Ti3N (space group R-3c) was studied in DFT-r2SCAN, where its density equals 4.754 g/cm³, its mean distance to the nearest neighbour equals 2.067 Å, its lattice constant a equals 5.132 Å, its lattice constant c equals 14.48 Å and its mean distance from the N site to its 6 nearest neighbours equals 2.067 Å.
Within DFT-r2SCAN, Ba2ZrGeO6 (space group Fm-3m) is found to have a density of 6.712 g/cm³, a mean distance to the nearest neighbour of 2.138 Å, a lattice constant a of 8.087 Å and a mean distance from the Ge site to its 6 nearest neighbours of 1.936 Å.